Simulation summary

| compound | space group | method | remark | formation energy [eV per atom] |
|---|---|---|---|---|
| Hf$_{2}$ZrTi$_{2}$S$_{10}$ | No. 12 | SOGGA | doubtful: it includes the strain energy of another functional's geometry | -1.5 |